DFT results

an As vacancy close to the interface between Al<sub>2</sub>O<sub>3</sub> and the cation-terminated (001) surface of In<sub>0.5</sub>Ga<sub>0.5</sub>As (cation-terminated In<sub>0.5</sub>Ga<sub>0.5</sub>As(001)/Al<sub>2</sub>O<sub>3</sub>, lower face, interface 2, 4.8 Å inside the In<sub>0.5</sub>Ga<sub>0.5</sub>As, 2 Ga + 2 In site coordination) was studied in HSE06 hybrid DFT (remark: one site in one model; one charge is only metastable; the defect moves or rebonds away from this site; includes a wider rearrangement of the stack; not converged with the cell's size; this method missed its lab check), where its transition level above valence band of In0.5Ga0.5As (-2/-3) equals 1.02 eV, its transition level below conduction band of In0.5Ga0.5As (-2/-3) equals -0.50 eV, its transition level above valence band of amorphous Al2O3 (-2/-3) equals 2.92 eV and its transition level below conduction band of amorphous Al2O3 (-2/-3) equals 2.52 eV.